Computed values

At the r2SCAN with HSE06 band edges level, Na on Si's site in GeSi3 [P-4m2] (an ordered alloy, on the 2g site with 2 Si + 2 Ge neighbours at a mean 2.38 Å) (remark: a charge may not be stable; this method missed its lab check) shows a transition level above valence band (0/-2) of 0.92 eV and a transition level below conduction band (0/-2) of 0.00 eV.

According to rev-vdW-DF2, free-standing puckered SnSe ML with Sb at one Sn site (remark: such values missed their lab check) has a transition level above valence band (+1/-1) of 0.77 eV, a transition level below conduction band (+1/-1) of 0.24 eV and a transition level relative to the vacuum level (+1/-1) of -3.76 eV.

According to HISS, Os$_\text{Hf}$ in monoclinic hafnium oxide (M$_{tot}$ = 1 μ_B at q = +3, M$_{tot}$ = 2 μ_B at q = +2) (remark: the host itself traps this carrier about as well; this method missed its lab check) has a transition level above valence band (+3/+2) of 0.59 eV and a transition level below conduction band (+3/+2) of 5.98 eV.

According to r2SCAN, N$_\text{Si}$ in beta-silicon nitride [P6$_{3}$/m] (total spin moment of 1 μB in the 0 charge state and 0 μB in the -1 charge state, with a metastable structure in the 0 charge state) (remark: this method missed its lab check) has a transition level above valence band (0/-1) of 1.13 eV and a transition level below conduction band (0/-1) of 3.86 eV.

According to HSE06, Nb$_\text{Y}$ in cubic yttrium oxide [Ia-3] (8a site, CN = 6 (O), d$_{avg}$ = 2.28 Å) (remark: less sure for a partly filled d or f shell; the host's gap may be too narrow) has a transition level above valence band (+2/+1) of 3.61 eV, a transition level below conduction band (+2/+1) of 2.04 eV, a transition level above valence band (+1/0) of 4.47 eV, a transition level below conduction band (+1/0) of 1.18 eV, a transition level above valence band (0/-1) of 5.05 eV and a transition level below conduction band (0/-1) of 0.61 eV.

At the HSE06 level, intralayer interstitial Mo in free-standing monolayer MoTe$_{2}$ (2H phase) (remark: such values missed their lab check) shows a transition level above valence band (0/-1) of 1.23 eV, a transition level below conduction band (0/-1) of 0.34 eV and a transition level relative to the vacuum level (0/-1) of -3.98 eV.

According to HSE06, Mo$_\text{Al}$ in rhombohedral aluminum fluoride (remark: less sure for a partly filled d or f shell; the carriers may be the host's own; a charge may not be stable; the host's gap may be too narrow) has a transition level above valence band (+3/+2) of 0.59 eV and a transition level below conduction band (+3/+2) of 9.94 eV.

At the HSE06 level, As on Si's site next to a vacancy of O in α-quartz SiO2 [P3221] (net spin 0 μB at charge +1 and 1 μB at charge 0, in a metastable form at charge +1) shows a transition level above valence band (+1/0) of 4.52 eV and a transition level below conduction band (+1/0) of 3.30 eV.

At the r2SCAN with HSE06 band edges level, Cr$_\text{Sc}$ in cubic scandium oxide (8a site, CN = 6 (O), d$_{avg}$ = 2.12 Å) (remark: less sure for a partly filled d or f shell; the host's gap may be too narrow; this method missed its lab check) shows a transition level above valence band (+2/+1) of 0.98 eV, a transition level below conduction band (+2/+1) of 4.71 eV, a transition level above valence band (+1/0) of 1.74 eV, a transition level below conduction band (+1/0) of 3.95 eV, a transition level above valence band (0/-1) of 4.97 eV and a transition level below conduction band (0/-1) of 0.72 eV.

According to r2SCAN with HSE06 band edges, Mo$_\text{i}$ in cubic boron phosphide (remark: a lower state may be missing; less sure for a partly filled d or f shell; a charge may not be stable; an unsure finite-size correction) has a transition level above valence band (+2/+1) of 0.22 eV and a transition level below conduction band (+2/+1) of 1.74 eV.

At the HSE06 level, As on Zn's site in zinc-blende ZnSe [F-43m] (remark: a charge may not be stable; the host's gap may be too narrow) shows a transition level above valence band (+2/+1) of 0.16 eV and a transition level below conduction band (+2/+1) of 2.26 eV.

At the HSE06 level, Si on Al's site next to a vacancy of O in θ-Al2O3 [C2/m] (in its lowest form at each charge) (remark: not checked against measurements) shows a transition level above valence band (0/-1) of 6.01 eV, a pressure coefficient of the transition level's height above the valence band (0/-1) of 17 meV/GPa and a pressure coefficient of the transition level's depth below the conduction band (0/-1) of 29 meV/GPa.

At the rev-vdW-DF2 level, S on Mo's site in free-standing monolayer MoSSe (Janus 2H) (remark: such values missed their lab check) shows a transition level above valence band (+1/0) of -0.02 eV, a transition level below conduction band (+1/0) of 1.63 eV, a transition level relative to the vacuum level (+1/0) of -5.88 eV, a transition level above valence band (0/-1) of 1.23 eV, a transition level below conduction band (0/-1) of 0.38 eV and a transition level relative to the vacuum level (0/-1) of -4.63 eV.

According to HSE06, C$_\text{i}$ in paratellurite (tellurium dioxide) (remark: a lower state may be missing; the host's gap may be too narrow; this method missed its lab check) has a transition level above valence band (+4/+2) of 1.97 eV, a transition level below conduction band (+4/+2) of 2.24 eV, a transition level above valence band (+2/0) of 2.75 eV, a transition level below conduction band (+2/0) of 1.46 eV, a transition level above valence band (0/-1) of 3.09 eV and a transition level below conduction band (0/-1) of 1.11 eV.

At the r2SCAN level, the H$_\text{i}$–F$_\text{O}$ complex in ordered Hf$_{0.5}$Zr$_{0.5}$O$_{2}$ [Pc] (alloy with ordered site occupancies, energetically preferred defect structure taken separately for each charge) (remark: the pair may not be bound; not checked against measurements) shows a transition level above valence band (+2/0) of 2.99 eV, a pressure coefficient of the transition level's height above the valence band (+2/0) of -1 meV/GPa and a pressure coefficient of the transition level's depth below the conduction band (+2/0) of 14 meV/GPa.

According to r2SCAN, the N dopant at the O site of amorphous In-Ga-O with cation ratio In:Ga = 1:5 (site: O, original bonds: O–Ga 1.85 Å, O–Ga 1.90 Å, O–Ga 1.91 Å) (remark: a learned potential made the glass; not checked against measurements, and a related check on crystals missed; one site in one model) has a transition level above valence band (+1/-1) of 0.79 eV.